wurtzite aluminum monophosphide (P6<sub>3</sub>mc, hexagonal), external pressure of 2 GPa | PBEsol+D3(BJ) | calculated smallest direct gap: 2.402 eV; vs experimental value: AlP (F-43m) at ambient pressure: smallest direct gap = 3.62 eV